Computed values

We ran DD-RSH-CAM on a Ru-on-W substitution (Ru_W) in WO3 (space group P21/c, #14) (remark: less sure for a partly filled d or f shell; a lower state may be missing) and found that its (-3/-2) thermodynamic transition level above the valence band edge is 3.35 eV and its (-3/-2) thermodynamic transition level below the conduction band edge is 0.54 eV.

We ran B3LYP-D4/C-PCM with no outer waters on [WO2(C2H4NO2)(OH)(H2O)](aq) (distorted octahedral, singlet, ligand bound by 1 amine N and 1 carboxyl O; ligand, in any protonation state: glycinate) and found that its W–O coordination distance for the bound carboxyl group is 2.037 Å, its length of the bond between W and the amine N of the ligand is 2.345 Å, its shortest bond length from W to oxo is 1.728 Å, its longest bond length from W to oxo is 1.743 Å, its W–OH bond length is 1.911 Å and its d(W–OH2) is 2.368 Å.

We ran r²SCAN-D4//ωB97X-D3(BJ) on ion-pair production in the gas phase (e + CClI3 → CClI2⁺ + I⁻ + e) (remark: not checked against measurements) and found that its thermochemical threshold Eth(0 K) is 5.95 eV.

We ran transition-state theory on CCSD(T)//PBE0-D3(BJ) on the gas-phase reaction ReO3Et → ReO3H + C2H4 (remark: not checked against measurements) and found that its log10 of the high-pressure-limit rate constant in s⁻¹ at 200 °C is -15.7, its log10 of the high-pressure-limit rate constant in s⁻¹ at 300 °C is -10.8 and its log10 of the high-pressure-limit rate constant in s⁻¹ at 400 °C is -7.3.